{"compound": "TiTaSi2", "space_group": "P-6m2, #187", "system": "Hf_Ta, 1 of 9 replaced", "method": "DFT (PBEsol)", "density of states N(E) averaged over approximately E_F ± 0.4 eV [states/eV per atom]": 0.498}
{"compound": "Ru2ZnGe", "space_group": "P4/mmm, #123", "system": "(110) surface, 4.2 Å thick film", "method": "r2SCAN meta-GGA", "average distance from each atom to its closest neighbor [Å]": 2.582, "slab thickness between the outermost nuclei [Å]": 2.633, "minimum distance between any two atoms [Å]": 2.572}
{"compound": "CuBiOTe", "space_group": "P4/nmm, #129", "system": "(100) surface, 4.0 Å thick film", "method": "r2SCAN meta-GGA", "E_vac − E_CBM [eV]": 3.64}
{"compound": "ordered Hf0.5Ti0.5S2", "system": "Hf_Ti× in a sheet, 36 atoms/cell", "method": "TPSS", "ionization potential (IP) [eV]": 6.20}
{"compound": "Ni2Ge", "space_group": "P6_3/mmc, #194", "system": "(10-10) surface, 14.0 Å thick film", "method": "DFT (PBE)", "work function Φ [eV]": 4.70}
{"compound": "ordered AlP0.2As0.8", "space_group": "Imm2, #44", "system": "(100) surface, 4.0 Å thick film", "method": "DFT (PBE)", "surface energy per unit area [J m⁻²]": 0.59}
{"compound": "ordered WGe0.5Si1.5", "space_group": "P2/m, #10", "system": "Sb_Ge, 1 of 4 replaced", "method": "DFT (PBEsol)", "density of states N(E) averaged over approximately E_F ± 0.4 eV [states/eV per atom]": 0.191}
{"compound": "SnGeTi2O8", "space_group": "P3", "method": "GW (G₀W₀@PBE)", "computed bandgap energy [eV]": 5.99}
{"compound": "Pb3HgSeTe3", "space_group": "Amm2, #38", "method": "DFT (PBEsol)", "remark": "without LO-TO splitting", "highest-frequency Γ mode without LO–TO splitting [cm^-1]": 142}
{"compound": "Be3MgO4", "space_group": "I-42m, #121", "system": "Ga_Mg, 1 of 8 replaced", "method": "HSE06 hybrid DFT", "computed largest E_g near the Fermi energy [eV]": 5.622, "computed energy separation between the highest filled and lowest empty states [eV]": 1.071, "total magnetization of the cell [Bohr magnetons]": 1, "largest single-site spin moment (m_max) [Bohr magnetons]": 0.137}
{"compound": "AuGaAl", "space_group": "I-4m2, #119", "system": "Li_Ga, biaxial ε_∥ = +4.5% on (001), doping level 1/8", "method": "DFT-LDA", "remark": "doubtful: it includes the strain energy of another functional's geometry", "substitution energy [eV]": -0.25}
{"compound": "PtSSe", "system": "neutral S-on-Se antisite in a sheet, 36-atom cell", "method": "DFT (PBE)", "computed largest E_g near the Fermi energy [eV]": 1.587, "computed energy separation between the highest filled and lowest empty states [eV]": 1.587}
{"compound": "ordered In0.8Al0.2As", "space_group": "Cm, #8", "method": "PET-OMat-S (machine-learned potential)", "cell volume per atom [Å^3/atom]": 28.3}
{"compound": "ordered Ca0.25Sr0.75", "space_group": "Pm-3m, #221", "system": "(111) surface, 13.6 Å thick film", "method": "DFT (PBE)", "surface energy per unit area [J m⁻²]": 0.35}
{"compound": "AlSb", "system": "(100) slab, ~14 Å thick, outermost Sb replaced by Bi", "method": "PW91", "density of states N(E) averaged over approximately E_F ± 0.2 eV [states/eV per atom]": 0.442}
{"compound": "rock-salt PbS", "system": "Pb_S×, 54 atoms/cell", "method": "HSE06 hybrid DFT", "remark": "doubtful", "total magnetization of the cell [Bohr magnetons]": 2}
{"compound": "InTe", "space_group": "P-6m2, #187", "system": "two-dimensional structure, 2-layer-thick film", "method": "r²SCAN+D3(BJ)", "E_vac − E_CBM [eV]": 3.90}
{"compound": "NaCl-type SnSe", "system": "(110) surface, 18.9 Å thick film", "method": "DFT (PBEsol)", "surface energy per unit area [J m⁻²]": 0.43}
{"compound": "ordered Hf0.5Ti0.5Ge", "space_group": "Amm2, #38", "system": "(010) surface, 5.7 Å thick film", "method": "MACE-MPA-0 (machine-learned potential)", "remark": "doubtful", "surface energy per unit area [J m⁻²]": 1.59}
{"compound": "tetragonal HfO2", "system": "(100) surface, 5.4 Å thick film", "method": "PW91", "E_vac − E_CBM [eV]": 2.01, "lab value": "HfO2 (phase not stated): electron affinity 2.7 eV"}
{"compound": "B11 TiAg", "system": "(100) surface, 5.7 Å thick film", "method": "RPBE", "work function Φ [eV]": 3.09}
{"compound": "Ti2CuAl", "space_group": "Pmmm", "system": "(110) surface, 6.9 Å film", "method": "r2SCAN meta-GGA", "average distance from each atom to its closest neighbor [Å]": 2.658, "slab thickness between the outermost nuclei [Å]": 4.939, "minimum distance between any two atoms [Å]": 2.644}
{"compound": "TiCrC2", "space_group": "R-3m, #166", "system": "C_i×, 28-atom host supercell, chemical potentials taken from the elemental phases", "method": "MACE-MPA-0 (machine-learned potential)", "defect formation energy [eV]": 2.76}
{"compound": "Hg3AsSe3SI", "space_group": "P6_3mc, #186", "system": "two-dimensional structure, 1L", "method": "PBE+D3(BJ)", "directionally averaged hole effective mass (harmonic mean) [m₀]": 0.517}